First-principles data

Calculations on the Ta + Hg system (two neutral atoms in free space) (lowest state found, classical two-body scattering using the repulsive portion of V(R), COM collision energy) with scalar-relativistic ωB97M-V (remark: not checked against measurements) yield an elastic momentum-transfer cross section Qm at 100 eV of 5.68 Å², an elastic momentum-transfer cross section Qm at 300 eV of 3.73 Å², an elastic momentum-transfer cross section Qm at 1000 eV of 2.23 Å² and an elastic momentum-transfer cross section Qm at 3000 eV of 1.31 Å².